Calculated properties

In2 Pt3 Sb1 (010) (Cmcm) (3.5 Å slab) was studied in r²SCAN, where its electron work function equals 4.28 eV.
The (100) surface of CrIr (Pmma) (12.5 Å film) was studied in vdW-DF-cx, where its electron work function equals 4.79 eV.
Within r2SCAN+rVV10, Mn4 Nb1 Zr1 (10-10) (P-3m1) (4.2 Å slab) is found to have an electron work function of 3.73 eV.
The (001) surface of Mo2VO6 (P42/mnm) (12.5 Å film) was studied in AM05 (remark: doubtful: the cell's symmetry or starting geometry may have kept it from a lower structure), where its electron work function equals 4.31 eV.
Within PBEsol, Ir1 Mg1 Zn1 (110) (I4mm) (4.4 Å slab) is found to have an electron work function of 4.12 eV.
Within r2SCAN+D3(BJ), Hf2 N4 Nb1 Zr1 (11-20) (R-3m) (7.9 Å slab) is found to have an electron work function of 3.46 eV.
Within SOGGA, Al2 Au2 Zn1 (100) (Pmmn) (10.7 Å slab) is found to have an electron work function of 4.61 eV.
Within r²SCAN, the (0001) surface of Mn2PtNi9 (P-3m1) (6.1 Å film) is found to have an electron work function of 4.85 eV.
Within optPBE-vdW, Co2 Mn3 (001) (C2/c) (11.7 Å slab) (remark: doubtful) is found to have an electron work function of 4.60 eV.
S3 Zr2 (010) (C2/m) (21.4 Å slab) was studied in LDA, where its electron work function equals 4.40 eV.
A neutral Zr-on-vanadium antisite in a sheet of Se6 V1 Zr2 (36-atom host supercell) was studied in r²SCAN, where its electron work function equals 5.85 eV.
A (11-20)-oriented film of Se1 Ti1 (with a thickness of about 8 Å) was studied in HISS (remark: doubtful: this k-mesh is coarse for a metal), where its electron work function equals 3.61 eV.
Within PBEsol, Bi1 Mg4 Pd1 (001) (C2/c) (7.9 Å slab) is found to have an electron work function of 3.87 eV.
Within HSE12s, ordered W0.625Mo0.375 (110) (P4/mmm) (6.7 Å slab) is found to have an electron work function of 4.87 eV.
Within LDA, a (101) film of HfTiSi (about 10 Å thick (on the ordered crystal's own axes), with Ta for the outermost Ti) is found to have an electron work function of 3.07 eV.
The (100) surface of Hf4Fe (I4/m) (11.5 Å film) was studied in r2SCAN+rVV10, where its electron work function equals 3.74 eV.
The (001) surface of Fe2Al3 (I4/mmm) (7.1 Å film) was studied in PBEsol, where its electron work function equals 3.28 eV.
Bi2 Hg1 Sn2 (100) (P4/mbm) (12.9 Å slab) was studied in optB86b-vdW (remark: doubtful), where its electron work function equals 4.17 eV.
Within PBEsol, In1 Ni2 Sc2 (100) (P4/mbm) (3.5 Å slab) is found to have an electron work function of 3.20 eV.
The (110) surface of MnRh5In4 (P4/mmm) (8.9 Å film) was studied in r²SCAN, where its electron work function equals 4.59 eV.
Ni2 Sb1 Zr2 (100) (P4/mbm) (10.2 Å slab) was studied in PBEsol, where its electron work function equals 3.63 eV.
Br1 Cu1 O2 (11-20) (R-3m) (7.9 Å slab) was studied in PBEsol, where its electron work function equals 5.76 eV.
Within LDA, a (110)-oriented film of Bi1 Mn1 O4 (thickness ≈ 8 Å, indices referred to the ordered cell) is found to have an electron work function of 5.91 eV.
A (110)-oriented film of La1 Ni3 Zn2 (thickness ≈ 12 Å, indices referred to the ordered cell, Cu substituted for the outermost Ni) was studied in HSE06, where its electron work function equals 3.42 eV.
Within r²SCAN, a (111) film of Rh3Ga (about 13 Å thick) is found to have an electron work function of 4.96 eV.
Within r²SCAN, Co1 Ni2 Ta1 (100) (I-4m2) (9.1 Å slab) is found to have an electron work function of 4.47 eV.
Within r2SCAN-L, the (110) surface of RuNi4Ga5 (P4/mmm) (4.2 Å film) is found to have an electron work function of 4.73 eV.
Within HISS+SOC, Al1 Mg3 Pt2 Y3 (10-10) (P-62m) (6.4 Å slab) is found to have an electron work function of 3.04 eV.
Within PBEsol, the (010) surface of Fe4Pd3Ni (C2/m) (6.8 Å film) is found to have an electron work function of 4.42 eV.
The (100) surface of Mg7In2Ga2 (C2/m) (10.3 Å film) was studied in PBEsol, where its electron work function equals 3.72 eV.
A (110)-oriented film of Ge2 Pt1 (ca. 11 Å thick, outermost platinum exchanged for nickel) was studied in r²SCAN, where its electron work function equals 4.75 eV.
Cu2 Ti1 (010) (Cmcm) (9.0 Å slab) was studied in HSE06, where its electron work function equals 4.61 eV.